DFT results

| Compound | Space group | System | Functional | Remark | Surface energy [J/m²] | lab value |
|---|---|---|---|---|---|---|
| platinum diarsenide(10$\bar{1}$1) surface | #164 | 15.7 Å thick | GGA-PBEsol | doubtful: it includes the strain energy of another functional's geometry | 0.68 | - |
| zinc telluride(1 1 0) surface | - | 17.5 Å thick | PBE+D3 | doubtful: it includes the strain energy of another functional's geometry | 0.43 | surface energy 0.56 J/m² ((110) face, fracture energy, fracture experiments) |
| BaTeS2 | P-421m | (100) surface, 10.8 Å film | GGA-PBEsol | - | 0.40 | - |
| Cs2AgF4 | I4/mmm | (001) surface, 14.8 Å film | r2SCAN meta-GGA | doubtful: it includes the strain energy of another functional's geometry | 0.12 | - |
| AsIn$_3$P$_2$(1 0 0) surface | #119 | 6.4 Å thick | MACE-MPA-0 (machine-learned potential) | - | 0.54 | - |
| HgZnSeTe | P3m1 | (11-20) surface, 10.8 Å film | Stillinger-Weber (force field) | - | 0.63 | - |
| strontium zirconium trioxide(0 0 1) surface | #62 | 11.7 Å thick | rigid-ion Morse (force field) | - | 1.86 | - |
| stannous sulfide(1 1 0) surface | #62 | 3.8 Å thick | WC | - | 0.37 | - |
| S$_3$TaTl(0 1 0) surface | #62 | 3.5 Å thick | GGA-PBE | - | 0.15 | - |
| Fe2Ni | Immm | (010) surface, 6.8 Å film | GGA-PBEsol | - | 2.72 | - |
| Fe$_2$Mn(0 1 0) surface | #65 | 6.0 Å thick | GGA-PBE | doubtful | 2.52 | - |
| Cd$_3$Sc(0001) surface | #194 | 9.8 Å thick | GGA-PBE | - | 0.77 | - |